DFT results

Within HSE06 hybrid DFT, Pd substituting for Ru (Pd(Ru)) (site 1 of 4) in trigonal Co₅Rh₃Ru₄ in P3m1, trigonal (8.33% Pd) is found to have an electronic density of states near the Fermi level (within about 0.4 eV) of 0.565 states/eV per atom, a spin polarization near EF of -8.28 %, a total spin moment per cell of 43.41 Bohr magnetons and a largest local magnetic moment (spin contribution) of 2.343 Bohr magnetons. A neutral Te antisite on the P site (Te(P)) in triclinic La₆GeP₂Te₃ in P-1, triclinic (36-atom cell) was studied in r²SCAN+SOC (remark: doubtful: the average over energy may be far from the value at the Fermi level itself, and can even change the other way), where its electronic density of states near the Fermi level (within about 0.4 eV) equals 0.383 states/eV per atom. Within r2SCAN meta-GGA, a neutral vacant Se site (Va(Se)) (site 7 of 8) in trigonal PtSn₂TiSe₈ in P3m1, trigonal (36-atom cell) is found to have a calculated energy of the lowest unoccupied state relative to the highest occupied state of 0.117 eV. A neutral vacant C site (Va(C)) in trigonal CdAg₃RbC₆N₆ in P312, trigonal (34-atom cell, from the pure elements) was studied in DFT-LDA (remark: doubtful: it includes the strain energy of another functional's geometry), where its ΔEf equals 3.41 eV.